DFT results

With r²SCAN, we obtain for Si_i point defect near the SiO₂-on-Si₃N₄ interface (2.4 Å inside amorphous Si₃N₄ from interface 1, 2×N + 1×O + 1×Si bonding in charge state +2, 2×N + 1×Si in charge state -2) (remark: one site in one model; the glass itself may hold the carrier; includes a wider rearrangement of the stack; the same calculation in HSE06 missed its lab check) a Fermi level above the amorphous Si₃N₄ VBM at which charge states +2 and +1 have equal formation energy of 0.19 eV.